cubic Y2O3, O_i-Hf_Y, charge -2, C1 symmetry, local vibrational mode: the 3rd highest of 3, mostly of atoms other than the defect's O | r²SCAN (remark: its lab check passed, but had no case like this; may lie within the host's longitudinal optical band) | change in harmonic vibrational frequency upon ¹⁸O labeling of the ¹⁶O atom of the defect -0.8 cm⁻¹
the aqueous oxidation of the Ga-P bond of Ga(OH)2(H2O)-PH2 (a cluster model of GaP) by H2O2, 6 further explicit waters, etchant at 1 mol/L, multistep oxidation | ωB97M-V/SMD//B3LYP-D4 (remark: this method missed its lab check; includes the metal's uptake of water; the metal may hold too few waters) | electronic energy of the pre-reaction complex with respect to the separated reactants -67.8 kJ/mol | relative electronic energy of TS1 (Ga–O bond forming, separated reactants = 0) -12.2 kJ/mol | relative electronic energy of IM1 with the bond uncleaved and a new non-water group on the metal center (separated reactants as zero) -71.4 kJ/mol | Eel(TS2, H transfer) − Eel(separated reactants) 19.4 kJ/mol | electronic energy of the second intermediate (bond intact, new non-water ligand on the metal) relative to separated reactants -49.0 kJ/mol | electronic energy change from the isolated reactants to the product complex -416.3 kJ/mol
a-GaZnO (Ga:Zn = 1:1), O atom (bonded to 2 Ga and 1 Zn; 3.38 Å from the defect) at an O vacancy (charge +2; the missing O was bonded to 2 Ga and 1 Zn; nearest metals Zn at 1.8 Å, Ga at 2.0 Å, Ga at 2.4 Å, Ga at 3.0 Å and Zn at 3.2 Å) | r²SCAN (remark: such values missed their lab check; a learned potential made the glass) | ¹⁷O quadrupole coupling C_Q (eQV_zz/h) 5.74 MHz | EFG tensor asymmetry 0.29
a-InGaO (In:Ga = 2:1), 11 non-hydroxyl O atoms (those within 4 Å of the defect) at interstitial H (charge -1; as a hydroxyl; nearest metals In at 2.5 Å, In at 2.6 Å, In at 2.7 Å, Ga at 2.8 Å and Ga at 3.1 Å) | r²SCAN (remark: not checked against measurements; a learned potential made the glass; metals trap two of the electrons, and in HSE06 such forms are almost never as stable as charge +1; includes a lasting rearrangement of the glass; without the cell's charged background, about 0.2 eV higher per unit of positive charge) | mean initial-state ΔEB(O 1s) relative to the same atoms with no defect 0.15 eV
wurtzite GaN (P63mc, hexagonal), Zn_Ga-Cd_Ga, net spin 2 μB at charge 0 and 1 μB at charge -1 | HSE06 (remark: from an extrapolated curve; such barriers missed their lab check, and real ones can be far lower) | height of the crossing point above the initial-state minimum in the configuration coordinate diagram, hole capture at q = -1 0.00 eV | hole capture barrier from Marcus theory (initial charge state -1) 0.00 eV
Ni(CH2CHCH2)2* → Ni(CH2CHCH2)(CH2CCH2)* + H* on the Ni-terminated δ-Ni2Si(100) surface (b < a < c setting) with 13.4 Si/nm² preadsorbed, 1.05 nm² cell | harmonic transition-state theory on rev-vdW-DF2 (remark: this method missed its lab check on clean surfaces' barriers; the surface itself rearranges; the barrier may be far too high, as the path may not begin at the reactant's lowest pose; DFT didn't follow the whole path; may be too fast, as any rise to the separated fragments isn't counted) | log₁₀ of the forward rate constant kf (s⁻¹) at 200 °C -3.2 | log₁₀ of the forward rate constant kf (s⁻¹) at 300 °C -0.5 | log₁₀ of the forward rate constant kf (s⁻¹) at 400 °C 1.4
amorphous Al2O3 with 7.2 OH per nm², C atom (in C12H31MoN4; bonded to 3 H and C; one of 6 alike) of reacted Mo(NtBu)2(NMe2)2 (turned into C12H31MoN4 (with H from the slab, on O)), coverage 0.45 per nm² | r²SCAN on r²SCAN+rVV10 geometries (remark: one small patch, and a learned potential made the glass; the surface is metastable, as it has a lower form; other products may be lower) | ground-state QTAIM charge of C 0.06 e | Bader charge on core-ionised C, counting the hole's positive charge -1.07 e | Bader electrons gained by the adsorbate upon core-hole creation (overestimates the charge transfer) 0.07 | initial-state ΔBE(C 1s) range across like atoms (max − min) 0.39 eV
clean (101) face of TiO2 in the anatase structure, Si atom (bonded to 2 N and 2 C) of intact adsorbed SiMe2(NMe2)2, coverage 0.86 per nm² | r²SCAN on r²SCAN+rVV10 geometries | ground-state QTAIM charge of Si 2.90 e | Bader charge on core-ionised Si, counting the hole's positive charge 2.22 e | Bader electrons gained by the adsorbate upon core-hole creation (overestimates the charge transfer) 0.15
dangling O bond (O bonded to only one Si) near the amorphous SiO2/single-layer MoS2 interface, 1.1 Å into the amorphous SiO2 from interface 2, total charge 0, reaction: O-H + H′2 → O-H′ + HH′ | r²SCAN+rVV10 (remark: one path at one site in one model; the same calculation in HSE06 missed its lab check) | activation energy of the forward reaction 2.95 eV | reverse reaction barrier 2.95 eV | total-energy change from initial to final state 0.00 eV
gaseous VEt4, name: tetraethylvanadium | ωB97X-D3(BJ) | r(V-C) (center to ligand) 2.008 angstrom | minimum C-V-C angle 104 ° | maximum C–V–C valence angle 113 °
Cl/Ag(100) (single adatom) | r²SCAN+rVV10 | distance to the closest Ag atom at the transition state for the easiest surface hop 2.52 angstrom | height h at the TS of the most favorable hop, above the top atom of the clean surface 2.07 angstrom | net atomic charge from Bader analysis at the saddle of the easiest hop -0.59 e | magnitude of the Hirshfeld atomic spin population N↑ − N↓ of the adatom at the easiest hop's saddle point 0.00 μ_B
HfO2, recoiling O atom, monoclinic baddeleyite structure, axes a < b < c, β = 99°, bonded to 3 Hf, 192-atom cell at 0 K, kicked along [-0.48 0.21 1], 46° from pointing at a bonded neighbour, on a line that passes 1.1 Å from the O atom 2.5 Å ahead, one trajectory after a recoil of 88.7 eV | r²SCAN molecular dynamics (remark: the pseudopotentials are a few % off in the closest collision) | potential energy relative to the perfect crystal at 313.81 fs 30.70 eV | potential energy relative to the perfect crystal at 469.51 fs 25.91 eV | potential energy relative to the perfect crystal at 702 fs 16.78 eV